Calculated properties

Calculations on SbSe2 (space group C2/m) with HSE yield a calculated electronic band gap of 1.2 eV.

Calculations on rhombohedral Mg$_3$B$_4$O (space group R-3m) (spin-orbit: if heavy) with isotropic Eliashberg theory in r2SCAN yield a superconducting critical temperature T$_c$ from the isotropic Eliashberg equations of 18.6 K.

Calculations on CuAu-ordered GaAlN$_2$ (space group P-4m2) with HSE yield a net magnetization of 0.0 μB/atom.

With r²SCAN, we obtain for triclinic Y$_7$Ac$_8$ScO$_{24}$ (space group P-1) a low-frequency dielectric constant of 32.